crystal & case & functional & remark & result \\
\hline
amorphous SiO2 with 4.1 OH per nm² & reaction O-[C5H13O2Si]* + HfCl4 → O-HfCl3* + [C5H13O2Si]Cl at a full inhibitor layer of trimethoxy(propyl)silane (bound by Si(nPr)(OMe)3 + H* → SiC5H13O2* + CH4O; 2.8 per nm²), 1.45 nm² cell, gas at 10 Pa & transition-state theory on optB88-vdW//r2SCAN+rVV10 & not checked against measurements; one patch of a glass that a learned potential made; the slab has a lower form; with estimated vibrations & log10 of the rate constant of the reaction from the adsorbed state in s⁻¹ (250 °C) -13.9 \\
amorphous HfO2 with 6.7 OH per nm² & reaction O-H* + HfCp(NMe2)3 → O-Hf(C5H5)(NMe2)2* + HNMe2 (HfCp(NMe2)3 = (cyclopentadienyl)tris(dimethylamido)hafnium) at a full inhibitor layer of butylamine (bound by BuNH2 + OH* → C4H10N* + H2O; 4.2 per nm²), 1.19 nm² cell, gas at 10 Pa & transition-state theory on ωB97M-V//r2SCAN+rVV10 & not checked against measurements; a higher saddle may lie on the way; from a constrained structure, not a true saddle; one patch of a glass that a learned potential made; the true top may be higher; with estimated vibrations & log10 of the rate constant of the reaction from the adsorbed state in s⁻¹ (250 °C) -20.9 \\
bare TiN(100) surface & reaction Ru(EtCp)(dmpd) → Ru(dmpd)* + EtCp* (Ru(EtCp)(dmpd) = (2,4-dimethylpentadienyl)(ethylcyclopentadienyl)ruthenium) at a full inhibitor layer of butanethiol (bound by BuSH → C4H9S* + ½ H2; 5.6 per nm²), less one molecule per cell,, surface cell area 1.78 nm², p = 10 Pa & transition-state theory on optB88-vdW//r2SCAN+rVV10 & not checked against measurements; from a constrained structure, not a true saddle; its electronic state is in doubt; the reference layer relaxed to a lower form; with estimated vibrations & log10 of the rate constant of the reaction from the adsorbed state in s⁻¹ (250 °C) -47.5 \\
clean Cu(111) surface & reaction Ru(EtCp)2 → Ru(EtCp)* + EtCp* (Ru(EtCp)2 = bis(ethylcyclopentadienyl)ruthenium) at a full inhibitor layer of butylamine (bound by BuNH2 → C4H10N* + ½ H2; 6.1 per nm²), less one molecule per cell,, surface cell area 1.48 nm², p = 10 Pa & transition-state theory on optB88-vdW//r2SCAN+rVV10 & not checked against measurements; from a constrained structure, not a true saddle; the inhibitors move aside, over an unknown barrier; with estimated vibrations & log10 of the rate constant of the reaction from the adsorbed state in s⁻¹ (250 °C) -47.1 \\
a-Si$_{3}$N$_{4}$ slab terminated by NH$_{2}$ (4.3 nm⁻²) and NH (4.3 nm⁻²) & reaction N-H* + Mo(NtBu)2(NMe2)2 → N-Mo(NtBu)(NHtBu)(NMe2)2* (Mo(NtBu)2(NMe2)2 = bis(tert-butylimido)bis(dimethylamido)molybdenum), surface cell area 2.33 nm², p = 10 Pa & transition-state theory on optB88-vdW//r2SCAN+rVV10 & r2SCAN+rVV10 missed its lab check on sticking probabilities; a lower path may exist; its edge-sharing tetrahedra may be unusually reactive; one patch of a glass that a learned potential made; the slab has a lower form; with estimated vibrations & log10 of the rate constant of the reaction from the adsorbed state in s⁻¹ (250 °C) -3.5 \\
clean Ru(0001) surface & reaction AlMe3 → AlMe2* + Me* (AlMe3 = trimethylaluminium) at a full inhibitor layer of bis(dimethylamino)dimethylsilane (bound by SiMe2(NMe2)2 → SiC6H17N2* + ½ H2; 1.9 per nm²), surface cell area 1.57 nm², p = 10 Pa & transition-state theory on rev-vdW-DF2//r2SCAN+rVV10 & not checked against measurements; from a constrained structure, not a true saddle; the inhibitors move aside, over an unknown barrier; the top may be a constrained point on the way into the layer; with estimated vibrations & log10 of the rate constant of the reaction from the adsorbed state in s⁻¹ (250 °C) 4.0 \\
hydroxylated monoclinic ZrO$_{2}$($\bar{1}$11) with 4.5 bridging OH nm⁻² & reaction O-H* + MoO2Cl2 → O-MoO2Cl* + HCl at a full inhibitor layer of butanal (bound by butanal + H* → C4H9O*; 3.0 per nm²), surface cell area 1.33 nm², p = 10 Pa & transition-state theory on HSE06-D3(BJ)//r2SCAN+rVV10 & not checked against measurements; a lower path may exist; from a constrained structure, not a true saddle; the top may be a constrained point on the way into the layer; with estimated vibrations & log10 of the rate constant of the reaction from the adsorbed state in s⁻¹ (400 °C) 5.4 \\
Si0.5Ge0.5(100), with OH on each dimer's Si and H on its Ge, on alternate sides of the row & reaction Ge-H* + aniline → Ge-NHPh* + H2, surface cell area 1.22 nm², p = 10 Pa & transition-state theory on rev-vdW-DF2//r2SCAN+rVV10 & this method missed its lab check on sticking probabilities; one random arrangement of the alloy; with estimated vibrations & log10 of the rate constant of the reaction from the adsorbed state in s⁻¹ (250 °C) -3.4 \\